Calculated properties

BaSi2 (barium disilicide) [P6/mmm, hexagonal], Y incorporated on the Ba sublattice (Y_Ba), 1 of 12 replaced
functional: MACE-MPA-0 (machine-learned potential)
substitution energy E_sub: 0.1 eV

CoNi3Si8 [Pm-3m, cubic], Ag incorporated on the Ni sublattice (Ag_Ni), 1 of 6 replaced
functional: MACE-MPA-0 (machine-learned potential)
substitution energy E_sub: 3.5 eV

CoPdNiSi6 [P3m1, trigonal], Ru incorporated on the Ni sublattice (Ru_Ni), 1 of 4 replaced
functional: GGA-PBEsol
substitution energy E_sub: -0.1 eV

WVS2Te2 [P-6m2, hexagonal], Br incorporated on the Te sublattice (Br_Te), 1 of 8 replaced
functional: r2SCAN+rVV10
remark: doubtful: it includes the strain energy of another functional's geometry
substitution energy E_sub: -1.2 eV

TaMoS4 [P-3m1, trigonal], Bi incorporated on the S sublattice (Bi_S) (site 1 of 4), 1 of 24 replaced
functional: PET-OMAD-S (machine-learned potential)
remark: doubtful: it includes the strain energy of another functional's geometry
substitution energy E_sub: 1.9 eV

HfSSe [P3m1, trigonal], P incorporated on the Se sublattice (P_Se), 1 of 9 replaced
functional: PBE+D3(BJ)
substitution energy E_sub: 2.1 eV

RbBi2 [Fd-3m], K substituting for Rb, 1 in 8
functional: PET-OMat-S (machine-learned potential)
substitution energy E_sub: -0.1 eV

Cs2LiInCl4 [P4mm, tetragonal], Te incorporated on the Cl sublattice (Te_Cl) (next to 1 Li), 1 of 16 replaced
functional: PET-OMat-S (machine-learned potential)
substitution energy E_sub: 3.7 eV

Pt3Ni5Si8 [Pm], Mn substituting for Ni (site 5 of 5), 1 in 10
functional: r²SCAN
remark: doubtful: it includes the strain energy of another functional's geometry
substitution energy E_sub: 0.5 eV

LaCuOS (lanthanum copper oxysulfide) [P4/nmm, tetragonal], Se incorporated on the S sublattice (Se_S), 1 of 8 replaced
functional: SevenNet-0 (machine-learned potential)
substitution energy E_sub: 0.1 eV

InGaS3 [R3c, rhombohedral], Pb incorporated on the Ga sublattice (Pb_Ga), 1 of 8 replaced
functional: PET-OMat-S+D3(BJ) (machine-learned potential)
substitution energy E_sub: 1.2 eV

rock-salt TiN [Fm-3m], O substituting for N, 1 in 16
functional: GGA-PBEsol
remark: doubtful
substitution energy E_sub: -1.5 eV

PdPtGe [P1, triclinic], Si incorporated on the Ge sublattice (Si_Ge) (site 1 of 3), 1 of 9 replaced
functional: r²SCAN
substitution energy E_sub: -0.7 eV

TiWAl6 [C2/m, monoclinic], In incorporated on the Al sublattice (In_Al) (next to 8 Al, 2 Ti and 2 W), 1 of 18 replaced
functional: SevenNet-0 (machine-learned potential)
substitution energy E_sub: 1.1 eV

Li2PtH4 [I4/mmm], Ag substituting for Pt, 1 in 4
functional: GGA-PBE
remark: doubtful: it includes the strain energy of another functional's geometry
substitution energy E_sub: 3.1 eV

Sn3Ge2SiN8 [Pm], Sb substituting for Sn (site 3 of 3), 1 in 9
functional: GGA-PBE
substitution energy E_sub: 1.6 eV

Ag3SbSe3 [R3c], Ge substituting for Sb, 1 in 4
functional: GGA-PBE
substitution energy E_sub: 0.4 eV

TaNbO5 [Pm, monoclinic], F incorporated on the O sublattice (F_O) (next to 2 Ta), 1 of 20 replaced
functional: DFT-LDA
remark: doubtful: it includes the strain energy of another functional's geometry
substitution energy E_sub: -0.7 eV

TiO2 (titania) [Pnma, orthorhombic], Br incorporated on the O sublattice (Br_O) (2-fold site), 1 of 16 replaced
functional: MACE-MPA-0 (machine-learned potential)
remark: doubtful
substitution energy E_sub: 3.2 eV

rock-salt yttrium mononitride [Fm-3m, cubic], Hf incorporated on the Y sublattice (Hf_Y), 1 of 16 replaced
functional: PET-OMAD-S+D3(BJ) (machine-learned potential)
substitution energy E_sub: -0.7 eV

HfZrSi2O8 [I-4m2, tetragonal], Al incorporated on the Si sublattice (Al_Si) (site 2 of 2), 1 of 6 replaced
functional: SevenNet-l3i5 (machine-learned potential)
substitution energy E_sub: 2.4 eV

delafossite AgInO2 [R-3m], Ge substituting for In, 1 in 7
functional: r2SCAN+rVV10
substitution energy E_sub: 0.6 eV

ThBiSe [P4/nmm, tetragonal], Y incorporated on the Th sublattice (Y_Th), 1 of 8 replaced
functional: r²SCAN
remark: doubtful
substitution energy E_sub: -0.6 eV

pyrite-type zinc diselenide [Pa-3, cubic], As incorporated on the Se sublattice (As_Se), 1 of 16 replaced
functional: PET-OMat-S+D3(BJ) (machine-learned potential)
substitution energy E_sub: 0.8 eV